Simulation summary

amorphous InGaZnO4, O atom (bonded to 1 In, 1 Ga and 1 Zn at 1.82 to 2.10 Å) (the lower in coupling of 2 such), defect-free, quenched sample 5 by DFT (r2SCAN) (remark: such values missed their lab check; a learned potential made the glass) -> nuclear quadrupole coupling constant C_Q of ¹⁷O 5.69 MHz, electric field gradient asymmetry parameter 0.52
AlEt3 adsorbed on bare rutile SnO2(110), coverage 0.78 per nm², reacted: split into AlC2H5 (on O) and C4H10 (unbound), 2 Al-C bonds opened and 1 C-C bond formed by r2SCAN+rVV10 (remark: not checked against measurements; electrons probably enter the slab's conduction band, so it's sensitive to the cell and method; depends on the slab's thickness; counts from the monomer, though the vapour can be largely dimers; other products may be lower) -> reactive adsorption energy from the gas (negative if exothermic) -4.64 eV
non-polar orthorhombic (Pbcn) HfO2 with La on 12.5% of the cation sites and Ta on 12.5% of the cation sites, stress-free, one quasi-random Hf24La4Ta4O64 cell by r2SCAN+rVV10 (remark: not checked against measurements) -> pseudocubic short-axis length 5.013 Å, intermediate pseudo-cubic cell parameter 5.198 Å, pseudocubic long-axis length 5.582 Å
a-Al2O3 (7.2 OH/nm²), surface O atom (bonded to H and 2 Al; donating an H bond to O; 2.5 Å below the adsorbate-free surface's top heavy atom) beside intact adsorbed pyrrole, adsorbed at an areal density of 0.90/nm² by r2SCAN+rVV10 (remark: one small patch, and a learned potential made the glass; the surface is metastable, as it has a lower form; a bond of the surface opens) -> r(O-H) 1.03 Å, length of the shortest oxygen–aluminum bond 1.78 Å, max. O-Al bond distance 1.79 Å, H···O distance of the donated hydrogen bond 1.54 Å
hydrogenated amorphous SiC with 42 atomic percent hydrogen (simulated as Si40C44H60), one CO2 molecule by rev-vdW-DF2 on r2SCAN+rVV10 geometries (remark: not checked against measurements; the glass is a bond-switching model; for the intact gas, which may also react with the glass; in some cells the barrier is only a lower bound for its path) -> gas permeation barrier, taken as the maximum insertion energy along the easiest path through the glass with respect to the free gas (median of 5 supercells) 1.90 eV, median diffusion barrier over 5 cells (highest point on the lowest-barrier path through the glass, relative to the lowest-energy site) 1.69 eV
thiophene adsorbed on a free monolayer of MoS2, undissociated, 0.72 molecules/nm² by RPBE-D3//r2SCAN+rVV10 (remark: not checked against measurements) -> adsorption energy E_ads (negative = exothermic) -0.49 eV
oxygen vacancy near the a-HfO2/a-InGa3Zn2O8 interface, 5.5 Å into the amorphous HfO2 from interface 2, total charge +2, reaction: H in the O vacancy + H on a nearby anion → the vacancy + H2 by HISS (remark: one path at one site in one model; not checked against measurements) -> barrier for the forward reaction 1.92 eV, reverse activation energy 0.09 eV, total-energy change from initial to final state 1.83 eV
dissociation step c-CH(O)CHCHCHCH(ad) → c-C5H5(ad) + O(ad) on iridium (211) by rev-vdW-DF2 (remark: not checked against measurements) -> ΔE of reaction with adsorbates at infinite separation -0.89 eV
amorphous In-Zn-O with In:Zn = 1:3, In atom (bonded to 6 O; 2.68 Å from the defect) at interstitial H (charge -1; as H on metal; nearest metals Zn at 1.6 Å, Zn at 1.7 Å, In at 2.7 Å, Zn at 2.7 Å and In at 2.8 Å) by DFT (r2SCAN) (remark: not checked against measurements; a learned potential made the glass; usually not the lowest form at this charge; without the cell's charged background, about 0.2 eV higher per unit of positive charge; with the core hole its sign may differ) -> ΔE_B(In 1s, initial state) with respect to the pristine-film In average 0.07 eV, In 1s binding energy shift without final-state effects, relative to the same atom in the absence of the defect 0.13 eV
H-precovered GaN(0001), reaction site excepted, reaction CH3* + H* → CH4(g) (recombinative desorption) at two neighbouring top atoms (Al-CH3 and Ga-H), θ(H) = 3/4, in-plane cell area 1.05 nm² by HSE06-D3(BJ)//r2SCAN+rVV10 (remark: not checked against measurements) -> energy change of reaction, final state = separated products 2.26 eV
a-SiO2 (4.1 OH/nm²), O atom (in a molecule with no bond to the surface; bonded to C; one of 6 alike) of intact adsorbed Mo(CO)6, adsorbed at an areal density of 0.69/nm² by r2SCAN on r2SCAN+rVV10 geometries (remark: one small patch, and a learned potential made the glass; the surface is metastable, as it has a lower form) -> Bader effective charge of oxygen in the ground state -1.14 e, Bader charge on core-ionised O, counting the hole's positive charge -0.67 e, adsorbate's uptake of Bader electrons in response to core ionisation (overstates the charge transfer) 0.04, range of initial-state O 1s core-level shifts among like atoms (max − min) 0.35 eV
wurtzite cadmium(II) sulfide (P63mc, hexagonal), Sb atom occupying a S lattice site (Sb_S) by r2SCAN+rVV10 -> antimony Bader net charge at a total defect charge of +3 0.65 e, antimony Bader net charge at a total defect charge of -1 -0.56 e
the reaction CH2C(CH)CH* → CH2C(C)CH* + H* on Ru/Si-terminated CsCl-type RuSi(110) by rev-vdW-DF2 (remark: this method missed its lab check) -> transition-state energy relative to the adsorbed reactant 0.56 eV
hydrogen interstitial defect in amorphous In-Ga-Zn oxide of metal composition In:Ga:Zn = 1:1:4, site average by DD-PBE0 (remark: a learned potential made the glass; not checked against measurements; some of its traps are shallow in r2SCAN, and may ionise in a larger cell) -> (+1/-1) CTL below the CBM -0.21 eV, (+1/-1) charge transition level below the conduction band minimum, after any downhill hop in each charge state -0.23 eV
V_O filled by two H in amorphous In-Ga-Zn-O, In:Ga:Zn = 2:1:1 by DFT (r2SCAN) (remark: a learned potential made the glass; not checked against measurements) -> SD over sites of the vacancy-filling reaction energy per H atom, H2 gas as source, charge 0 before and 0 after filling, E_F = E_CBM 0.18 eV, SD over sites of the vacancy-filling reaction energy per H atom, H2 gas as source, charge +2 before and 0 after filling, E_F = E_CBM 0.27 eV
4H-silicon carbide, defect pair of a Si vacancy and a Cl atom occupying a C lattice site (V_Si–Cl_C), 4H polytype, charge -1, on the Si site with 4 C at 1.88 to 1.89 Å and the C site with 4 Si at 1.88 to 1.90 Å, atom: C with 3 Si at 1.78 to 1.79 Å, 2.1 Å from the defect by DFT (r2SCAN) -> ground-state partial charge on carbon from Bader analysis -2.62 e, Δq_Bader(C) relative to the pristine bulk 0.11 e
adlayer of cod on Al-terminated θ-CuAl2(001), 1.46 nm² cell, cod: 1,5-cyclooctadiene by optB88-vdW//rev-vdW-DF2 (remark: not checked against measurements) -> mean adsorption energy (per adsorbate, negative for favorable adsorption) at a surface density of 0.7 nm⁻² -1.37 eV, mean adsorption energy (per adsorbate, negative for favorable adsorption) at a surface density of 2.7 nm⁻² -1.58 eV
gas-phase reaction Ti(NMe2)3(NEt2) → TiH(NMe2)3 + EtN=CHMe by ωB97M(2)//PBE0-D3(BJ) (remark: not checked against measurements) -> single-step barrier height in enthalpy at 298 K 176.7 kJ/mol
ordinary bond between two Si atoms near the SiO2/Si(001) boundary in model 3, 1.6 Å into the Si from interface 1, total charge 0, reaction: Si-Si + H2O → Si-OH + H-Si by HSE06 + transition-state theory with a kT/h prefactor (remark: one path at one site in one model; may include a change elsewhere in the stack; not checked against measurements) -> base-10 logarithm of the zero-point-corrected forward rate in s⁻¹ at 125 °C -22.5, base-10 logarithm of the zero-point-corrected forward rate in s⁻¹ at 400 °C -7.8, common logarithm of the zero-point-corrected back-reaction rate in s⁻¹ at 125 °C -27.5, common logarithm of the zero-point-corrected back-reaction rate in s⁻¹ at 400 °C -10.8
Ba-substituted perovskite SrTiO3 (1 Ba on Sr sites per 4 formula units), (001) film clamped to the lattice of SrMoO3, space group Pmm2, pseudocubic axes a ≤ b by PBEsol on r2SCAN+rVV10 geometries (remark: not checked against measurements; for one orientation of the dopants) -> average barium Born charge along a 2.77 e, average Z*_bb(Ba) 2.77 e, mean cc component of the Born effective charge tensor of Ba 2.71 e, average strontium Born charge along a 2.59 e, average Z*_bb(Sr) 2.59 e, mean cc component of the Born effective charge tensor of Sr 2.56 e
sinoite (disilicon dinitride oxide), C atom occupying a N lattice site (C_N), charge 0, spin 1/2, about C1 symmetry, nucleus: Si with 1 O at 1.62 Å and 3 N at 1.71 to 1.73 Å, 4.42 Å from the atom with the most spin by PBEsol on HSE06 geometries -> net unpaired spin inside the atomic Voronoi polyhedron 0.002 electrons
CF3COOH on the 0.25 ML hcp-O (2×2) precovered Ru(0001) surface, undissociated, 0.99 molecules/nm² by vdW-DF2 -> shortest O_ads–Ru_surf bond distance 2.27 Å
Cu2HfIn (Fm-3m, cubic) by r2SCAN + spin-orbit coupling (remark: not checked against measurements) -> electron-phonon coupling parameter 0.305, transport electron-phonon coupling constant λ_tr 0.355, logarithmically averaged phonon energy ħω_log 11.6 meV
pseudomorphic Ta on bare TiN(111), ending in Ti by r2SCAN+rVV10 (remark: this method missed its lab check on wetting; the slab's magnetism may be an artefact) -> differential formation energy per atom of monolayer 1, unstrained bulk metal reference (wetting if negative) 0.33 eV, ΔE per atom for adding monolayer 2 from unstrained bulk metal 0.02 eV, ΔE per atom for adding monolayer 3 from unstrained bulk metal 0.11 eV, formation energy of the first monolayer per unit area, from the bulk metal and the bare substrate 0.67 J m-2, first-layer binding energy per atom with respect to isolated gas-phase atoms (positive if bound) 7.98 eV
reaction MoBr2(CO)2(g) + e⁻ → MoBr2(CO)⁻(g) + CO(g) by r2SCAN-D4//ωB97X-D3(BJ) (remark: not checked against measurements) -> 0 K thermochemical limit for the reaction -0.43 eV
Bi substituting for Cu at the Σ5 (210)[001] symmetric tilt grain boundary in fcc Cu, one Bi atom per 0.14 nm² of boundary, pulled along its normal at 0 K with the lateral lattice held, 30-site bicrystal 3.6 Å across at its narrowest with boundaries 12 Å apart, strain counted from the clean bicrystal's length, tension positive by DFT (r2SCAN) (remark: not fully relaxed) -> normal stress under 20.25% tensile strain 7.3 GPa, normal stress under 21% tensile strain 6.8 GPa
amorphous In-Ga-Zn-O (In:Ga:Zn = 1:3:6), Zn atom (bonded to 4 O at 1.90 to 2.07 Å), defect-free, melt-quenched sample 4 by LAK on r2SCAN geometries (remark: such values missed their lab check; a learned potential made the glass; the sign means little, as η is near 1) -> C_Q(⁶⁷Zn) 21.5 MHz
F⁻ attack on Si(OH)3-Cl in water with cleavage of the Si–Cl bond, 3 additional explicit water molecules, 1 M etchant, associative mechanism by PBE0-D3(BJ)/SMD//B3LYP-D4 (remark: this method missed its lab check) -> overall free-energy barrier ΔG‡ (25 °C, largest climb from the reactants or any earlier minimum) 30.2 kJ/mol, log10(k_Eyring/s⁻¹) per bond at 25 °C with 1 mol/L etchant 7.5
fluorinated β-Ga2O3(010), with 11.6 F per nm², reaction Ga* + F* + Zn(C2H5)2(g) → Ga(C2H5)* + ZnF(C2H5)(g) at a top Ga atom (originally bonded to 3 F and 2 O), 1.37 nm² cell by rev-vdW-DF2//r2SCAN+rVV10 (remark: not checked against measurements; the surface is metastable, as it has a lower form) -> reaction energy of ligand uptake -0.53 eV
bixbyite indium sesquioxide, Zr atom occupying an In lattice site (Zr_In), C2 site of the In sublattice, net charge +1, 1x10^20 defects per cm^3, ignoring scattering by free electrons and holes by r2SCAN + T-matrix and Boltzmann transport (remark: this method missed its lab check on dopants that give free carriers) -> mode-averaged phonon scattering rate at 0.5 THz due solely to defect-induced mass disorder 0.00066 ns⁻¹, mode-averaged phonon scattering rate at 1 THz due solely to defect-induced mass disorder 0.010 ns⁻¹, mode-averaged phonon scattering rate at 1.5 THz due solely to defect-induced mass disorder 0.055 ns⁻¹, mode-averaged phonon scattering rate at 2 THz due solely to defect-induced mass disorder 0.19 ns⁻¹, mode-averaged phonon scattering rate at 3 THz due solely to defect-induced mass disorder 1.3 ns⁻¹, mode-averaged phonon scattering rate at 4 THz due solely to defect-induced mass disorder 5.0 ns⁻¹
[FeF4(H2O)2]²⁻ in aqueous solution, octahedral, S = 2 by ωB97M-V/SMD//B3LYP-D4 with 12 explicit outer waters (remark: a structure keeps a stray imaginary mode) -> summed IAO partial charge of the outer waters -0.49 e
AlOF in the amorphous phase, ligand transfer F* + BCl3 → Cl* + BFCl2, which hands Cl to a top Al atom (originally bonded to 4 F and 2 O), lateral cell area of 1.39 nm² by transition-state theory on HSE06-D3(BJ)//r2SCAN+rVV10 (remark: r2SCAN+rVV10 missed its lab check on barriers; a lower path may exist; much of the barrier may be the way back from a partly reacted state; one site of one small amorphous model; the barrier may be largely the molecule's release from another site; the starting site has a lower form) -> log10 r (r in s⁻¹ per free site) from the gas phase at 1 Torr, 150 °C 2.2, log10 r (r in s⁻¹ per free site) from the gas phase at 1 Torr, 250 °C 2.1, log10 r (r in s⁻¹ per free site) from the gas phase at 1 Torr, 350 °C 2.1, log10 k_ads→TS (s⁻¹) at 150 °C, adsorbed state as reactant 7.9, log10 k_ads→TS (s⁻¹) at 250 °C, adsorbed state as reactant 9.0, log10 k_ads→TS (s⁻¹) at 350 °C, adsorbed state as reactant 9.8